{"formula": "I in place of one Si atom 0.6 Å below the Si-terminated hexagonal MoSi2(10-11) surface", "case": "I relaxes off the site", "xc": "rev-vdW-DF2", "height h of I above the top atoms of the bare surface [Å]": 0.65, "Δr(I) relative to the lattice site [Å]": 1.69, "distance between I and the closest Mo atom [Å]": 2.78, "distance between I and the closest Si atom [Å]": 3.29, "net Bader charge of I [e]": -0.33, "maximum displacement of the host atoms [Å]": 1.07}